| Compound | Case | Functional | Remark | Segregation energy from the sixth atomic layer to an adatom site, negative if favourable [eV] | ΔE_seg from atomic layer 6 to an adatom-capped site of atomic layer 1 (top layer = 1), negative if favourable [eV] | Segregation energy from layer 6 to a threefold site in the outermost layer, negative if favored [eV] | Energy change on moving the atom from the sixth layer to the second layer [eV] | 6th-to-3rd-layer segregation energy, negative when segregation is favoured [eV] |
|---|---|---|---|---|---|---|---|---|
| clean Si(111)-2×2 with adatoms | neutral N atom on Si's site, 1.54 nm² cell | r2SCAN+rVV10 | this method missed its lab check; includes a rearrangement of the surface | -0.52 | -1.19 | -2.12 | -1.32 | -0.93 |